NiCl2 (space group P63mc), sheet, 3 layers | HISS | hole mass (harmonic mean over directions): 0.783 m_e | largest spin moment on one atom: 1.713 μB
ordered Rb0.5Li0.5Br (space group #129) | DFT-PBEsol (remark: doubtful) | hole mass (harmonic mean over directions): 0.788 m_e
Al2InAs2Sb (space group #119) | DFT (LDA) | hole mass (harmonic mean over directions): 0.117 m_e
Hf2Sr3BaSe8 (space group #6) | DFT-r2SCAN | hole mass (harmonic mean over directions): 1.138 m_e
GeSiS3 (space group #14) | rVV10 | hole mass (harmonic mean over directions): 1.227 m_e | shear modulus (Hill average): 14.35 GPa | Young's modulus (Hill average): 35.86 GPa | Poisson's ratio (Hill average): 0.249
NbBa2Li3N4 (space group #15) | DFT-r2SCAN | hole mass (harmonic mean over directions): 1.876 m_e
CaHgBr2 (space group R-3m) | DFT-r2SCAN | hole mass (harmonic mean over directions): 1.423 m_e
Cu2K2SiC3 (space group #107) | rVV10 | hole mass (harmonic mean over directions): 1.064 m_e
BaSr3Ge2As4 (space group P21) | DFT-r2SCAN | hole mass (harmonic mean over directions): 0.824 m_e | median energy of the optical transitions: 3.321 eV | energy of mixing from Ba2GeAs2 and Sr2GeAs2 in the P21/c structure: 7.427 meV/atom
PtTl2Cl5Br (space group #107) | DFT-r2SCAN (remark: doubtful) | hole mass (harmonic mean over directions): 1.427 m_e
Ca6S2OCl6 (space group #162) | HISS | hole mass (harmonic mean over directions): 1.542 m_e
CaNb2O6 (space group C2/m) | DFT-r2SCAN (remark: doubtful) | hole mass (harmonic mean over directions): 1.507 m_e
Mg2HgCdSSe3 (space group #8) | DFT-PBEsol | hole mass (harmonic mean over directions): 0.263 m_e | energy of mixing from Cd2Mg2SSe3 and Hg2Mg2SSe3 in the P3m1 structure: 1.252 meV/atom
Tl2LaAcSe4 (space group #10) | DFT-PBEsol | hole mass (harmonic mean over directions): 0.302 m_e | shear modulus (Hill average): 19.86 GPa | Young's modulus (Hill average): 50.96 GPa | Poisson's ratio (Hill average): 0.283 | longitudinal speed of sound in a polycrystal: 3.038 km/s | transverse speed of sound in a polycrystal: 1.672 km/s
CsRbAuCl (space group R3m) | vdW-DF-cx | hole mass (harmonic mean over directions): 2.984 m_e
BiIn2SbO8 (space group #71) | DFT-r2SCAN (remark: doubtful: the gap is so narrow that the bands may be inverted) | hole mass (harmonic mean over directions): 1.540 m_e
Lu8O8H5F3 (space group R3m) | r2SCAN+rVV10 | hole mass (harmonic mean over directions): 2.259 m_e | energy of mixing from LuOF and LuOH in the R-3m structure: 12.07 meV/atom
ordered Al2Te2.5S0.5 (space group #8) | DFT-PBEsol | hole mass (harmonic mean over directions): 0.336 m_e | energy of mixing from Al2S3 and Al2Te3 in the I41md structure: -5.441 meV/atom
Zn6Mg2Cs2As5P (space group #42) | DFT (LDA) (remark: doubtful: the gap is so narrow that the bands may be inverted) | hole mass (harmonic mean over directions): 0.257 m_e
HgCd4S4Se (space group #8) | DFT-r2SCAN | hole mass (harmonic mean over directions): 0.288 m_e
CoAsO4 (space group C2/m) | rVV10 (remark: doubtful) | hole mass (harmonic mean over directions): 3.708 m_e
Sn3S2Se4, sheet | DFT-PBEsol | hole mass (harmonic mean over directions): 0.397 m_e
BeCsCl3 (space group #12) | PBEsol+D3(BJ) (remark: doubtful) | hole mass (harmonic mean over directions): 4.441 m_e
GaIrTiCa (space group #216) | AM05 | hole mass (harmonic mean over directions): 1.047 m_e
MnK2F5 (space group #123) | DFT-r2SCAN (remark: not the ground state; doubtful) | hole mass (harmonic mean over directions): 1.545 m_e
SbPS3 (space group #31) | r2SCAN+D3(BJ) | hole mass (harmonic mean over directions): 1.197 m_e
Sn2CdPbSe2S2 (space group #12) | MS-PBEl (remark: doubtful) | hole mass (harmonic mean over directions): 0.233 m_e
ZnSr2NAs (space group #11) | DFT-r2SCAN | hole mass (harmonic mean over directions): 0.249 m_e
ordered MgTe0.75S0.25 (space group #38) | DFT-PBEsol | hole mass (harmonic mean over directions): 0.495 m_e | highest zone-centre vibration of the computed cell: 317.4 cm⁻¹
SnCd3Se4 (space group I-42m) | DFT-PBEsol | hole mass (harmonic mean over directions): 0.709 m_e
CoI3 (space group C2/m) | r2SCAN+rVV10 (remark: doubtful) | hole mass (harmonic mean over directions): 1.284 m_e
CoTeMoO6 (space group #18), 2D sheet, 2 layers thick | rVV10 (remark: not the ground state) | hole mass (harmonic mean over directions): 8.367 m_e | largest spin moment on one atom: 2.558 μB